DFT results

formula; symmetry; system; functional; remark; defect concentration at which κ_latt(300 K) is 10% below its defect-free value [per cm³]; defect concentration at which κ_latt(300 K) is 50% below its defect-free value [per cm³]
β-gallium oxide; C2/m, No. 12; silicon interstitial (Siᵢ), charge state +4, free-carrier scattering neglected, directionally averaged; r²SCAN + T-matrix and Boltzmann transport; "this method missed its lab check on dopants that give free carriers; the defect's scattering is probably a little low; rough, as a distortion around the defect is nearly unstable"; 6.3e+18; 1e+20